First-principles data

With LAK with a full core hole on r2SCAN geometries, we obtain for the O atom (of those within 4 Å) whose 1s level changes most at an O vacancy (charge +2) in amorphous In-Zn oxide (In:Zn = 1:5) (remark: such values missed their lab check; a learned potential made the glass; some sites aren't minima in HSE06; some sites include a lasting rearrangement of the glass) an E_centroid (O K-edge XAS, 528–548 eV, 1 eV broadening, calibrated to expt. ZnO peak, avg. of the 11 sites bonded to 1 In + 3 Zn) of 538.45 eV, a centre of gravity of the oxygen K-edge absorption spectrum over 528–548 eV, with 1 eV broadening and calibration to the measured peak of ZnO, averaged across the 9 sites with 4 Zn as bonded neighbours of 538.54 eV, an average defect-induced shift in the oxygen K-edge absorption onset over 25 sites, each referenced to the same atom without the defect of -0.16 eV, a displacement of the oxygen K-edge absorption threshold energy from the same atom's defect-free value, minimum over 25 sites of -1.86 eV, a shift of the O K-edge absorption threshold with respect to the same atom in the absence of the defect, maximum across 25 sites of 0.48 eV and an O K-edge NEXAFS onset shift scatter (1σ, N = 25 sites) of 0.45 eV. With LAK with a full core hole on r2SCAN geometries, we obtain for a hydroxyl's O at interstitial H (charge +1) in amorphous In-Ga-Zn oxide (In:Ga:Zn = 4:2:3) (remark: such values missed their lab check; a learned potential made the glass; some sites aren't minima in HSE06; some sites include a lasting rearrangement of the glass) a centre of gravity of the oxygen K-edge absorption spectrum over 528–548 eV, with 1 eV broadening and calibration to the measured peak of ZnO, averaged across the 4 sites with 3 In as bonded neighbours of 539.19 eV, an average defect-induced shift in the oxygen K-edge absorption onset over 24 sites, each referenced to the same atom without the defect of 1.89 eV, a displacement of the oxygen K-edge absorption threshold energy from the same atom's defect-free value, minimum over 24 sites of 1.04 eV, a shift of the O K-edge absorption threshold with respect to the same atom in the absence of the defect, maximum across 24 sites of 2.60 eV and an O K-edge NEXAFS onset shift scatter (1σ, N = 24 sites) of 0.39 eV. Calculations on a random O atom in amorphous phase of In-Ga-Zn-O with 4:1:1 cation stoichiometry (defect-free) with r2SCAN with half a core hole (remark: such values missed their lab check; a learned potential made the glass) yield an E_centroid (O K-edge XAS, 528–548 eV, 1 eV broadening, calibrated to expt. ZnO peak, avg. of the 3 sites bonded to 2 In + 2 Zn) of 538.62 eV, a centre of gravity of the oxygen K-edge absorption spectrum over 528–548 eV, with 1 eV broadening and calibration to the measured peak of ZnO, averaged across the 6 sites with 3 In as bonded neighbours of 538.18 eV, an E_centroid (O K-edge XAS, 528–548 eV, 1 eV broadening, calibrated to expt. ZnO peak, avg. of the 4 sites bonded to 3 In + 1 Ga) of 538.72 eV, an E_centroid (O K-edge XAS, 528–548 eV, 1 eV broadening, calibrated to expt. ZnO peak, avg. of the 12 sites bonded to 3 In + 1 Zn) of 538.42 eV, a centre of gravity of the oxygen K-edge absorption spectrum over 528–548 eV, with 1 eV broadening and calibration to the measured peak of ZnO, averaged across the 8 sites with 4 In as bonded neighbours of 538.26 eV and a center of gravity of the O K-edge absorption from 528 to 548 eV (mean of the 3 sites coordinated to 1 In, 1 Ga and 1 Zn, with 1 eV broadening, energy scale calibrated to the measured ZnO peak) of 538.95 eV.